Simulation summary

compound, case, functional, remark, "core-level C 1s binding-energy shift (relative to C bonded to H, 2 C and Pt in gaseous Pt(MeCp)Me3, 1.41, 1.43 and 2.33 Å from its heavy neighbours) [eV]", "initial-state part of the C 1s shift (relative to C bonded to H, 2 C and Pt in gaseous Pt(MeCp)Me3, 1.41, 1.43 and 2.33 Å from its heavy neighbours) [eV]", "final-state (screening) part of the C 1s shift (relative to C bonded to H, 2 C and Pt in gaseous Pt(MeCp)Me3, 1.41, 1.43 and 2.33 Å from its heavy neighbours) [eV]"
"bare, unpassivated (10-10) GaN", "C atom (bonded to H and 2 C; C-C 1.38 to 1.43 Å) of intact adsorbed Pt(MeCp)Me3, adsorbate coverage of 1.01 per nm²", r²SCAN ΔSCF on r²SCAN+rVV10 geometries, "not checked against measurements; partly dissociated, with a bond stretched by over 18%; at best metastable, as a reacted form is lower", -1.05, 0.40, -1.45